Calculated properties

r²SCAN molecular dynamics predicts that the recoil ejection of In from the surface of bare bixbyite In2O3(111) (θ = 25° from the outward normal, φ random over open azimuths, In with 5 In-O surface bonds sitting 0.87 Å beneath the highest atom, E_R = 17.47 eV, 1.78 nm² cell, T = 0 K, one trajectory) has an instantaneous E_k of In in the surface-normal direction at 11.42 fs of 13.33 eV, an instantaneous E_k of In in the surface-normal direction at 22.16 fs of 11.88 eV, an instantaneous E_k of In in the surface-normal direction at 33.76 fs of 10.39 eV, an instantaneous E_k of In in the surface-normal direction at 46.1 fs of 9.19 eV, an instantaneous E_k of In in the surface-normal direction at 59.28 fs of 7.63 eV and an instantaneous E_k of In in the surface-normal direction at 73.63 fs of 6.27 eV.